compound; symmetry; case; functional; result
tetragonal LiAgTlAlS4; I-4, No. 82; -; PET-OMat-S (machine-learned potential); "elastic stiffness coefficient c44 24.64 GPa; νH 0.320; isotropic aggregate VP 4.003 km s⁻¹; shear sound speed (polycrystalline) 2.058 km s⁻¹; Debye temperature from elastic constants 241.4 K"
monoclinic Pb7S5Se2; C2/m, No. 12; (001) in-plane biaxial strain of +3%; HSE06; volume per atom 28.3 Å³ per atom